Calculated properties

compound & symmetry & system & method & remark & result \\
\hline
tetragonal AgInTe2 & I-42d, tetragonal & lead replacing indium (Pb_{In}), 1 out of 8 & r²SCAN & - & average nearest-neighbor distance at the 4-coordinate dopant site 3.005 Å; atomic volume change ΔΩ/Ω0 1.296 % \\
tetragonal NaBH4 & P42/nmc, tetragonal & aluminum replacing boron (Al_{B}), 1 out of 8 & r²SCAN & - & average nearest-neighbor distance at the 4-coordinate dopant site 1.601 Å; atomic volume change ΔΩ/Ω0 7.235 % \\
wurtzite-stannite Cu2ZnSnS4 & - & oxygen replacing sulfur (O_{S}) (site 3 of 3), 1 out of 16 & r²SCAN & doubtful: the cells may differ in a second way, such as a distortion that only some of them made, so their differences needn't come from the stated change & average nearest-neighbor distance at the 4-coordinate dopant site 2.293 Å \\
rhombohedral Li8IrO6 & R-3, rhombohedral & lead replacing lithium (Pb_{Li}) (4-fold site), 12.5% Pb doping & r²SCAN & - & average nearest-neighbor distance at the 4-coordinate dopant site 2.375 Å; atomic volume change ΔΩ/Ω0 25.33 % \\
4H-ZnS & - & bromine replacing sulfur (Br_{S}) (site 1 of 2), 1 out of 16 & r²SCAN & doubtful: the cell may not be fully relaxed & average nearest-neighbor distance at the 4-coordinate dopant site 2.665 Å \\
paraelectric SnPS3 & - & tellurium replacing phosphorus (Te_{P}), 1 out of 8 & r²SCAN & - & average nearest-neighbor distance at the 4-coordinate dopant site 2.494 Å \\
CaCu2O3 & Pmmn & Mg substituting for Cu, 1 in 16 & r²SCAN & - & average nearest-neighbor distance at the 4-coordinate dopant site 2.062 Å; atomic volume change ΔΩ/Ω0 -1.273 % \\
orthorhombic InS & Pnnm, orthorhombic & tellurium replacing indium (Te_{In}), 25% Te doping & r²SCAN & - & average nearest-neighbor distance at the 4-coordinate dopant site 2.732 Å; atomic volume change ΔΩ/Ω0 -6.127 % \\